DFT results

Compound; Symmetry; Case; Theory; CQ(³⁵Cl) [MHz]; Atomic spin population (Voronoi partitioning) [electrons]
alpha-Al₂O₃; No. 167; complex of chlorine replacing oxygen and nitrogen replacing oxygen, charge +1, spin 1/2, about C1 symmetry, nucleus: Cl with 4 Al at 2.15 to 2.32 Å, part of the defect, 2.61 Å from the atom with the most spin; PBEsol on HSE06 geometries; 13.7; 0.067